First-principles data

According to r2SCAN+rVV10, TlBr(110) (Pm-3m) with a GeS(100) (Pnma) overlayer has a work of separation of 0.37 J/m², a shortest distance across of 3.35 Å and an interface dipole of -0.16 eV.